First-principles data

HSE06 ΔSCF on r2SCAN+rVV10 geometries gives a surface F atom (bonded to Zn, and to Al of the adsorbate; 0.1 Å below the adsorbate-free surface's top heavy atom) beside reacted AlMe2Cl (split into C2H6Al (on F, O and Zn) and Cl (on Zn)) on fluorinated wurtzite ZnO(10-10), with 11.9 F per nm² (coverage 0.75 per nm²) (remark: its lab check passed, but had no case like this; the surface is metastable, as it has a lower form; other products may be lower) a F 1s core-level binding energy (CLBE, from the surface's pre-adsorption vacuum level, aligned to one measured peak) of 691.92 eV.

PBEsol ΔSCF on HSE06 geometries gives an added F atom (bonded to 2 Al at 1.80 to 1.88 Å with an angle of 135°; 0.9 Å into the amorphous Al2O3 from the interface) at an O vacancy with added F (charge +1; 0.9 Å into the amorphous Al2O3 from the interface) in a stack of Al2O3 on In0.5Ga0.5As(001) (As-term.) (remark: atoms' shifts narrowly missed their lab check; one small model of the interface; the alloy is an ordered stand-in) a F 1s core-level energy below the In0.5Ga0.5As valence band maximum, with one-point calibration to experiment of 688.12 eV.

PBEsol ΔSCF on r2SCAN+rVV10 geometries predicts that an F atom (bonded to Xe, and to Hf of the surface) of intact adsorbed XeF2 on hydroxylated monoclinic HfO2(001), with 7.6 bridging OH per nm² (coverage 0.95 per nm²) (remark: its lab check passed, but had no case like this; at best metastable, as a reacted form is lower; less sure, as electrons probably drifted into a level that the hole pulls down) has a F 1s core-level binding energy (CLBE, from the surface's pre-adsorption vacuum level, aligned to one measured peak) of 690.58 eV.

r2SCAN ΔSCF on r2SCAN+rVV10 geometries predicts that an F atom (bonded to 3 Mo of the surface; one of 4 alike) of reacted SF4 (split into S (on Mo) and 4 × F (on Mo)) on clean Mo(110) (surface coverage 0.89 nm⁻²) (remark: its lab check passed, but had no case like this; other products may be lower) has a F 1s BE (vs. EF, one-point calibration to experiment) of 684.71 eV.

HSE06 ΔSCF on r2SCAN+rVV10 geometries gives a surface F atom (bonded to B of the adsorbate; 1.1 Å above the adsorbate-free surface's top heavy atom) beside reacted BCl3 (split into BCl2F (with F from the slab, with no bond to the surface) and Cl (on Al)) on AlN(10-10), with one F on each top Al and one H on each top N (surface coverage 1.08 nm⁻²) (remark: its lab check passed, but had no case like this; other products may be lower) a F 1s core-level binding energy (CLBE, from the surface's pre-adsorption vacuum level, aligned to one measured peak) of 693.35 eV.

PBEsol ΔSCF on r2SCAN+rVV10 geometries predicts that an F atom (bonded to 2 Ti of the surface) of reacted F2 (split into 2 × F (on Ti)) on chlorinated rutile TiO2(110), with 2.6 terminal Cl and 2.6 bridging Cl per nm² (surface coverage 0.87 nm⁻²) (remark: its lab check passed, but had no case like this; other products may be lower) has a F 1s core-level binding energy (CLBE, from the surface's pre-adsorption vacuum level, aligned to one measured peak) of 690.93 eV.

r2SCAN ΔSCF on r2SCAN+rVV10 geometries predicts that an F atom (bonded to Si of the surface) of reacted HF (split into F (on Si) and H (on Si)) on bare 2×2 adatom–rest-atom reconstructed (111) face of Si (surface coverage 0.65 nm⁻²) (remark: the real surface's full reconstruction is left out; other products may be lower) has a F 1s core-level binding energy (CLBE, from the surface's pre-adsorption vacuum level, aligned to one measured peak) of 690.62 eV.

r2SCAN ΔSCF on r2SCAN+rVV10 geometries gives an F atom (in CF; bonded to C) of reacted CF2 (split into CF (on Al and O) and F (on Al)) on clean surface of Al2O3 in the amorphous phase (surface coverage 0.90 nm⁻²) (remark: its lab check passed, but had no case like this; one small patch, and a learned potential made the glass; other products may be lower) a F 1s core-level binding energy (CLBE, from the surface's pre-adsorption vacuum level, aligned to one measured peak) of 693.29 eV.